We ran rev-vdW-DF2 on CaAg₃In (100) (#107) (thickness t = 10.3 Å) and found that its vacuum work function is 3.80 eV.
When a film with its surfaces parallel to the (001) planes of BaMg₂Au (approximately 13 Å thick, indexed in the unit cell of the ordered structure) is calculated with DFT-r2SCAN, the vacuum work function is 3.18 eV.
We ran DFT-PBEsol on Rh₂Sb (100) (#62) (thickness t = 11.4 Å) and found that its vacuum work function is 4.45 eV.
We ran r²SCAN+SOC on Zr₆Zn₅In (001) (#71) (thickness t = 19.6 Å) and found that its vacuum work function is 3.96 eV.
When the (001) surface of Y2SiSe (I41/amd) (8.6 Å film) is calculated with DFT-r2SCAN, the vacuum work function is 3.61 eV.
When ZrBi (001) (#198) (thickness t = 5.8 Å) is calculated with DFT-PBEsol, the vacuum work function is 4.43 eV.
When Ag₂CuAl₂ (101̄1) (#166) (thickness t = 9.9 Å) is calculated with r²SCAN+rVV10, the vacuum work function is 4.18 eV.
When CuPtSb (110) (#216) (thickness t = 10.7 Å) is calculated with DFT-HSE06, the vacuum work function is 4.78 eV.